PET-MAD-S 1.6+D3(BJ) (machine-learned potential) predicts that a neutral Mg interstitial in MgIn2Se4 [Fd-3m] (28-atom cell, from the pure elements) has a formation energy E_f of -0.07 eV. DFT (PBEsol) predicts that a neutral Ga antisite on the Se site (next to 1 Co, 1 Ga and 2 V) in V3CoGaSe8 (vanadium cobalt gallium selenide) [#160] (26-atom cell, from the pure elements) has a formation energy E_f of 1.51 eV. AM05 gives a neutral Te vacancy (next to 2 Hf and 1 Zr) in a sheet of HfZrS2Te2 (36-atom cell, from the pure elements) (remark: doubtful: it includes the strain energy of another functional's geometry) a formation energy E_f of 2.08 eV. hybrid DFT (HSE06) predicts that a neutral As-on-Ga antisite (site 2 of 2) in GaBAs2 [Fmm2] (32-atom cell, from the pure elements) (remark: doubtful: it includes the strain energy of another functional's geometry) has a formation energy E_f of 2.18 eV. r2SCAN+rVV10 gives a neutral Cd vacancy (site 2 of 4) in Cd4S3Te [Pm] (32-atom cell, from the pure elements) (remark: doubtful: it includes the strain energy of another functional's geometry) a formation energy E_f of 4.02 eV. DFT (PBEsol) predicts that a neutral vacancy on the Ti sublattice in Ti2AlC (titanium aluminum carbide) [#166] (28-atom cell, from the pure elements) has a formation energy E_f of 5.24 eV. hybrid DFT (HSE06) gives a neutral vacancy on the Sb sublattice (site 2 of 6) in ordered In0.5Ga0.5Sb [#6] (24-atom cell, from the pure elements) a formation energy E_f of 2.39 eV. AM05 predicts that a neutral Cd antisite on the Sb site in CdSnAsSb [#24] (32-atom cell, from the pure elements) (remark: doubtful: it includes the strain energy of another functional's geometry) has a formation energy E_f of 1.01 eV.